Task: estimate the BLYP result for a (100)-oriented intermetallic Zr5GaSn2 surface (space group #140) (film thickness 11.1 Å) (remark: doubtful: it includes the strain energy of another functional's geometry).
Answer: surface energy 1.14 J/m²

Task: estimate the r2SCAN+D4+SOC result for a (11-20)-oriented ordered Cs0.5K0.5ZnAs surface (space group #164) (film thickness 6.3 Å) (remark: doubtful: it includes the strain energy of another functional's geometry).
Answer: surface energy 0.49 J/m²

Task: estimate the DFT (LDA) result for a (11-20)-oriented ordered Y2AgIn0.5Ga0.5 surface (space group #166) (film thickness 5.1 Å) (remark: doubtful: it includes the strain energy of another functional's geometry).
Answer: surface energy 1.23 J/m²

Q: What does MS0 give for a (100)-oriented Ag2GeTe3 surface (space group #44) (film thickness 8.9 Å) (remark: doubtful: it includes the strain energy of another functional's geometry)?
A: The surface energy is 0.24 J/m².

Q: What does r2SCAN+D3(BJ) give for a (11-20)-oriented intermetallic Ca2LaZn2Ga2 surface (space group #166) (film thickness 11.1 Å) (remark: doubtful: it includes the strain energy of another functional's geometry)?
A: The surface energy is 1.20 J/m².

Q: What does DFT (LDA) give for a (001)-oriented monoclinic SnCsCl3 surface (space group #14) (film thickness 7.7 Å) (remark: doubtful: it includes the strain energy of another functional's geometry)?
A: The surface energy is 0.14 J/m².

Task: estimate the DFT-PBEsol result for a (101)-oriented intermetallic Ru2CuAl3 surface (space group #123) (film thickness 11.4 Å).
Answer: surface energy 2.71 J/m²

Task: estimate the DFT-PBEsol result for a (0001)-oriented intermetallic Mg3YCu3 surface (space group #176) (film thickness 10.9 Å).
Answer: surface energy 1.12 J/m²

Task: estimate the MACE-MPA-0 (machine-learned potential) result for a (110)-oriented surface of lanthanum oxide (La2O) (space group #123) (film thickness 5.1 Å).
Answer: surface energy 0.68 J/m²

Q: What does DFT-PBEsol give for the (11-20) surface of AlB2-type HfB2 (space group P6/mmm) (6.3 Å film)?
A: The surface energy is 3.96 J/m².

Q: What does DFT-PBEsol give for a (100)-oriented surface of sodium copper zirconium telluride (NaCuZrTe3) (space group #62) (film thickness 22.1 Å)?
A: The surface energy is 0.19 J/m².

Q: What does DFT-PBEsol give for a (100)-oriented intermetallic Rh3In surface (space group #139) (film thickness 5.9 Å)?
A: The surface energy is 2.13 J/m².